DFT results

Within DFT (r2SCAN), N at the Σ19 (116)[1-10] symmetric tilt grain boundary in bcc Mo (most stable interstitial site, one solute atom per 0.61 nm²) (remark: this method missed its lab check) is found to have a solute segregation energy, referenced to an interstitial site in bulk Mo (negative values favour segregation) of -2.09 eV.
Within r2SCAN+rVV10, adsorbed MoO2Cl2 on 4H-SiC(0001):OH with every surface Si site bearing one OH (intact molecule, surface coverage 1.02 nm^-2) (remark: an idealized termination) is found to have a Bader charge on the adsorbate (net, positive for electron loss) of 0.00 e and a vacuum level shift ΔE_vac due to adsorption of -0.31 eV.
Within RPBE//rev-vdW-DF2, RuF* dissociation to Ru* and F* on Ru(0001) at a preadsorbed N coverage of 5.9 nm⁻² (periodic surface cell of 1.02 square nanometres) (remark: the layer rearranges into a higher form than its reference, and a lower one may exist) is found to have a forward activation barrier from the adsorbed reactant of 1.20 eV, an activation energy of the reverse reaction from the separately adsorbed products of 0.31 eV and a transition-state energy relative to that on the clean surface, both referenced to the gas phase of 0.51 eV.
Within RPBE, a cluster of 5 Sn atoms on the clean β-Mo2N(001) surface (adsorbed without reacting with the surface) (remark: the same calculation in r2SCAN+rVV10 missed its lab check) is found to have an energy of the heaped or upright form less the flat-lying form of 0.73 eV.
missing O atom with 2 H atoms added, near the boundary of amorphous SiO2 on amorphous InGaZnO4 (at a depth of 5.6 Å in amorphous SiO2 from interface 1) was studied in hybrid DFT (HSE06) (remark: one site in one model; the passivant doesn't stay bonded at the defect; includes a wider rearrangement of the stack; an unsure charge correction; not checked against measurements), where its E_reaction (passivation, H2 reservoir) at EF = E_midgap of amorphous InGaZnO4, negative for exothermic equals -3.63 eV.
Within CCSD(T)//ωB97X-D3(BJ), the gas-phase ion-pair formation e⁻ + Ag(O2CH) → Ag⁺ + O2CH⁻ + e⁻ (remark: not checked against measurements) is found to have a 0 K thermochemical threshold energy of 7.21 eV.
Within HSE06 + Boltzmann transport with a constant mean free path, NiYSi [No. 62] (r2SCAN cell and atomic positions, with c > a > b) (remark: the same calculation in r2SCAN missed its lab check; so anisotropic that a polycrystal's value can lie far from the mean) is found to have a low-field ordinary Hall constant at 295 K for a field applied along the a direction (positive if hole-like) of 4.60 ×10⁻¹⁰ m³/C, an ordinary Hall coefficient R0 at 295 K in a weak field parallel to b (negative for electron-like carriers) of -1.27 ×10⁻¹⁰ m³/C, an ordinary Hall coefficient R0 in the low-field limit (T = 295 K, H ∥ c, negative for electrons) of 3.12 ×10⁻¹⁰ m³/C and a low-field ordinary Hall constant at 295 K, averaged over field directions (positive if hole-like) of 2.15 ×10⁻¹⁰ m³/C.
Within HISS, As at the Si position in alpha-quartz SiO2 [No. 154] (spin magnetic moments of 0 and 1 μB in charge states +1 and 0, respectively) (remark: one charge is never the lowest (negative U); such values missed their lab check) is found to have a photon energy of vertical emission on electron capture at charge +1, if radiative of 0.87 eV, a Franck-Condon photoionization energy for electron release from charge 0 of 6.78 eV, a photon energy of vertical emission on hole capture at charge 0, if radiative of 2.20 eV and a vertical optical transition energy for hole ionization at q = +1 of 8.10 eV.
wurtzite Al0.67Sc0.33N with Hf on 2.08% of the cation sites and C on 2.08% of the anion sites (stress-free, one quasi-random Al31Sc16HfCN47 cell) was studied in DFT (LDA) (remark: the same calculation in r2SCAN+rVV10 missed its lab check), where its ion-clamped dielectric constant perpendicular to c equals 5.53 and its high-frequency dielectric constant parallel to the c axis equals 5.88.
Within r2SCAN+rVV10, a free-standing (201) film of 8 cation layers cut from antipolar orthorhombic (Pbca) HfO2 (indexed on a 10.0 × 5.2 × 5.0 Å cell, bare) (remark: not checked against measurements) is found to have a cation layer 1–2 spacing (surface layer = 1, avg. of both sides) of 1.679 Å, a cation layer 2–3 spacing (surface layer = 1, avg. of both sides) of 1.764 Å, a cation layer 3–4 spacing (surface layer = 1, avg. of both sides) of 1.781 Å and a cation layer 4–5 spacing (surface layer = 1, avg. of both sides) of 1.750 Å.
CH2CCHCHCHCHCHCH(a) → CHCHCHCHCHCHCCH(a) + H(a) on the Al-terminated (001) face of θ-CuAl2 was studied in optB88-vdW//rev-vdW-DF2 (remark: the same calculation in rev-vdW-DF2 missed its lab check), where its forward activation barrier from the adsorbed reactant equals 1.81 eV.
Within DFT (r2SCAN), a Ga dangling bond (backed by three N) near the interface of SiO2 on GaN(1-100) (0.7 Å into the GaN from interface 1, total charge 0, reaction: Ga• + H2 → Ga-H + H) (remark: one path at one site in one model; the end was held apart, and is no minimum; a doubtful saddle; no saddle lies above both ends; not checked against measurements) is found to have a back-reaction barrier, Eb,rev of 0.00 eV.
Within r2SCAN+rVV10, the polar Pca2₁ phase of ZrO2 with 18.8 cat.% Tm and compensating vacancies on 4.69% of O sites (stress-free, one Zr26Tm6O61 SQS, monodomain, 1 = long axis, 3 = polarization direction with fluorite as the nonpolar reference) (remark: the polar phase is strongly distorted) is found to have a clamped-ion C33 of 423 GPa.
a neutral As atom interacting with a neutral Br atom in vacuum (state: lowest found, energy reference: free atoms) was studied in scalar-relativistic LDA (remark: not checked against measurements), where its interaction potential at an internuclear distance of 2 Å equals -2.896 eV and its interaction potential at an internuclear distance of 2.2 Å equals -3.676 eV.
a shorted capacitor of wurtzite GaN (0001) between Ru(0001) electrodes (8 cation planes thick, hcp Ru strained to fit the film, abrupt single-domain model) was studied in PBEsol on r2SCAN+rVV10 geometries (remark: the same calculation in r2SCAN+rVV10 missed its lab check; includes any change in the interface's bonding), where its n-type Schottky barrier for P away from the electrode relative to P toward it equals -0.53 eV.
The reaction B-C + H2O → B-OH + H-C of one molecule with one B-C bond in amorphous SiBCN with 8% H (modelled as Si28B24N54C8H10) (at one 1.59 Å bond picked for a low transition state, with the attacked B bonded to 2 N and 1 C, and the leaving C to 3 B and 1 Si at angles of 99°, 116° and 126° to the bond) was studied in PBE0-D3(BJ) on r2SCAN+rVV10 geometries (remark: barely checked against measurements; the glass is a bond-switching model; this glass's gap and easiest reactions may be those of defects; probably about 0.2 eV too low, to judge by coupled cluster on molecules), where its TS energy (relative to the isolated molecule and bare glass) equals -0.09 eV and its reaction barrier measured from the molecule's most stable state beside the bond equals 1.11 eV.
AlB2-type NbB2 [No. 191] was studied in DFT (r2SCAN) (remark: not checked against measurements), where its open-sheet share of the Fermi surface area equals 72 % and its Se,closed/SFS (area ratio, closed electron pockets to total Fermi surface) equals 27 %.
Within ωB97M-V//ωB97X-D3(BJ), gaseous NbFCl2 (name: dichlorofluoroniobium) is found to have a Nb 4d component of the MO emptied upon vertical ionization of 73 %, a Cl 3p component of the MO emptied upon vertical ionization of 22 %, a proportion of the orbital losing an electron on vertical ionization that is not described by the free atoms' occupied shells of 5 % and an rms radius of the orbital vacated by ionization without geometry relaxation of 1.5 Å.
gaseous PdI (name: palladium monoiodide) was studied in B2GP-PLYP-D3(BJ)//ωB97X-D3(BJ) (remark: not checked against measurements; includes a large, rough spin-orbit shift; a ground state's spin is unsure), where its IE_ad equals 8.68 eV.
Within LC-ωPBE-D3(BJ)/SMD//B3LYP-D4, the formation of NH3 and SiF(OH)3 from HF and Si(OH)3(NH2) in aqueous solution (in pure water, 1 M undissociated molecules, continuum solvation only) (remark: checked against only a few measurements; the continuum hydrates HF too weakly) is found to have a G(products) − G(reactants) at 25 °C of -74.2 kJ mol⁻¹.
diffusion of the pair of substitutional Al and a vacancy on Ti sites along the Σ3 (112)[1-10] symmetric tilt grain boundary in rock-salt TiN was studied in DFT-PBEsol (remark: not checked against measurements), where its activation energy for migration along [1-10] equals 2.50 eV, its activation energy for migration along [11-1] equals 4.61 eV, its lowest-direction migration energy relative to bulk equals -1.44 eV and its migration barrier in the easiest direction minus the bulk's, plus the segregation energy equals -2.10 eV.
Within r2SCAN+rVV10, tetragonal (P42/nmc) ZrO2 with Sc on 3.12% of the cation sites and Ta on 3.12% of the cation sites (stress-free, one quasi-random Zr30ScTaO64 cell) is found to have a density of 6.176 g/cm³ and an effective IR-active phonon frequency of 184 1/cm.
Ruddlesden-Popper Sr2TiO4 with 2 Ca for Sr in 4 formula units (lowest arrangement found, stress-free, space group Cm) was studied in r2SCAN+rVV10 (remark: not checked against measurements; its symmetry isn't settled), where its largest oxygen shift from the ideal position equals 0.29 Å.
one F atom replacing one O atom in amorphous In-Ga-Zn oxide (In:Ga:Zn atomic ratio 1:3:2) (Fermi level at the CB minimum, reservoirs ½F2 and ½O2) was studied in hybrid DFT (HSE06) (remark: a learned potential made the glass; not checked against measurements), where its standard deviation of the defect formation energy across sites (q = +1) equals 0.46 eV.
Within r2SCAN with HSE06 band edges, Fe at the Al position in α-Al2O3 (remark: less sure for a partly filled d or f shell; the host's gap may be too narrow; this method missed its lab check) is found to have a (−1/−2) CTL above the VBM of 7.46 eV and a (−1/−2) CTL below the CBM of 0.65 eV.
Within optB88-vdW//rev-vdW-DF2, hydrogenation of the surface acac ligand to Hacac* by CH3OH*, leaving CH3O*, on Pt(111) (Hacac: acetylacetone (enol), acac: acetylacetonate) (remark: the same calculation in rev-vdW-DF2 missed its lab check; the top lies below the separated reactants or products) is found to have a reaction barrier referenced to the separately adsorbed reactants of 0.18 eV.
Within RPBE + transition-state theory with a kT/h prefactor, an N dangling bond (backed by two Si) near the interface of Si3N4 on Si(001) (1.6 Å into the amorphous Si3N4 from interface 2, total charge 0, reaction: N• + H2 → N-H + H) (remark: one path at one site in one model; the bonds that change differ from those named; the released atom ends up bonded, not free; a carrier stays in the bands, so the reacting atoms have another charge; not checked against measurements) is found to have a log10(k_rev/s⁻¹) with zero-point energy correction at 125 °C of 8.1 and a log10(k_rev/s⁻¹) with zero-point energy correction at 400 °C of 10.3.
Within scalar-relativistic PBE0, a neutral He atom interacting with a neutral Ta atom in vacuum (state: lowest found, energy reference: free atoms) (remark: not checked against measurements; lacks spin-orbit coupling, which matters here) is found to have an interaction potential at an internuclear distance of 1.2 Å of 8.358 eV, an interaction potential at an internuclear distance of 1.3 Å of 5.206 eV, an interaction potential at an internuclear distance of 1.4 Å of 3.242 eV, an interaction potential at an internuclear distance of 1.5 Å of 2.047 eV, an interaction potential at an internuclear distance of 1.6 Å of 1.336 eV and an interaction potential at an internuclear distance of 1.8 Å of 0.681 eV.
Within DFT (r2SCAN), the Σ51 (772)[1-10] symmetric tilt grain boundary in bcc Ta (remark: may depend on the cell's size) is found to have a minimum Ta-Ta distance of 2.62 Å.
Sb at the Ga position in zinc-blende GaP [No. 216] (q = +2, without phonon-carrier scattering) was studied in HSE06 (partly with r2SCAN force constants) + T-matrix and Boltzmann transport (remark: the same calculation in r2SCAN missed its lab check on dopants that give free carriers; the defect's scattering is probably a little low), where its κL at 300 K with 1 × 10¹⁷ defects/cm³ equals 114 W m⁻¹ K⁻¹, its phonon heat conductivity for 1 × 10¹⁸ defects per cubic centimetre at 300 K equals 113 W m⁻¹ K⁻¹, its κL at 300 K with 1 × 10¹⁹ defects/cm³ equals 103 W m⁻¹ K⁻¹, its kph (300 K, defect conc. 1e20 cm⁻³) equals 63.6 W m⁻¹ K⁻¹ and its lattice thermal conductivity at 300 K for a defect concentration of 1 × 10²¹ cm⁻³ equals 26.2 W m⁻¹ K⁻¹.
Within HSE06-D3(BJ)//r2SCAN+rVV10 with a ωB97M-V cluster correction, the etch step (*Ge)3GeH + H2O(g) + H2O(g) → (*Ge)3Ge(OH) + H2(g) + H2O(g) (H2O replacing H, with a second H2O as the proton's relay) on H/Ge(111) at a coverage of one H on every top-layer Ge atom (lateral cell size: 1.25 nm²) (remark: not checked against measurements) is found to have a total binding energy of the two coadsorbed reactants relative to the free molecules and surface (negative if bound) of -0.47 eV, a ΔE (separated reactants → separated products) of 0.06 eV, a relative energy of the adsorbed product state (separated reactants = 0) of -0.33 eV and an energy required to desorb both gaseous products of 0.39 eV.
Within r2SCAN+rVV10, a coherently strained Ni film on bare TiC(100) (3 ML coverage) is found to have a vacuum level relative to the Fermi level of 3.92 eV, a d_min(first layer–C_sub) of 1.86 Å, a Bader charge q per atom, first atomic layer of 0.01 e, an absolute value of the Hirshfeld-projected spin moment per atom, top layer of 0.75 μ_B and an εd − EF (top layer) of -1.51 eV.